| crystal | space group | case | method | remark | energy of formation [eV per atom] | experiment |
|---|---|---|---|---|---|---|
| Nb2 O10 Sb1 Ta1 | P4mm, #99 | - | PBE | doubtful: it includes the strain energy of another functional's geometry | -2.10 | - |
| Fe1 Ni2 Pt1 | F-43m, #216 | - | MACE-MPA-0 (machine-learned potential) | - | -0.03 | - |
| Bi1 Li1 O6 Zr2 | P4/mmm, #123 | - | SevenNet-0 (machine-learned potential) | - | -2.41 | - |
| C1 Hf4 N5 Nb2 | P-3m1, #164 | - | MS2 | doubtful: it includes the strain energy of another functional's geometry | -1.45 | - |
| Se4 Ta1 W1 | P-6m2, #187 | - | PBE | doubtful: it includes the strain energy of another functional's geometry | -0.65 | - |
| Li8 O6 Ti1 | P63cm, #185 | - | PBEsol | - | -2.23 | - |
| PbBe3O4 | P-62c | - | PBE | - | -2.23 | - |
| Co6 Fe1 Pt1 | P4/mmm, #123 | - | PET-OMat-S (machine-learned potential) | - | -0.01 | - |
| Nb1 O8 Ta1 V2 | C2/m, #12 | - | LDA | - | -2.91 | - |
| MnO2 | I4/m | spins ferromagnetic | revPBE | doubtful: it includes the strain energy of another functional's geometry | -1.55 | MnO2 (pyrolusite, P42/mnm): formation enthalpy = -520 kJ/mol (298 K) |
| In4AlAsSb4 | P4mm | - | LDA | - | 0.08 | - |
| O6 Sr2 Ti1 Zr1 | Amm2, #38 | - | TPSS | doubtful | -3.26 | - |
| As1 Bi1 O6 Pb2 | P4/mmm, #123 | - | PBE | - | -0.87 | - |
| Nb1 O1 S1 | Cmmm, #65 | - | WC | - | -1.80 | - |
| H4 Li4 Rh1 | I4/m, #87 | - | PET-OMat-S (machine-learned potential) | - | -0.44 | - |
| Hf1 O6 Pb2 Ti1 | P4mm, #99 | - | PBE | - | -2.40 | - |
| Hg2 Se3 Zn1 | I-4m2, #119 | - | PET-OMat-S+D3(BJ) (machine-learned potential) | - | -0.31 | - |
| Sr2TiPbO6 | Fm-3m | - | LAK | - | -2.68 | - |
| Cd1 Mg2 O6 Zn3 | P3m1, #156 | - | PBEsol | - | -1.79 | - |
| Ge5 Mn3 Y2 | Ibam, #72 | - | PBE | - | -0.43 | - |
| cubic perovskite calcium ruthenium trioxide | - | - | r2SCAN | - | -1.93 | - |
| Li2 Zn1 | R3m, #160 | - | PW91 | - | -0.07 | - |
| cubic perovskite cesium lead fluoride | - | - | vdW-DF-cx | - | -2.71 | - |
| AlB2-type vanadium diboride | P6/mmm, #191 | - | PBE | - | -0.74 | formation enthalpy = -203.8 kJ/mol, or -0.7041 eV/atom (298.15 K) |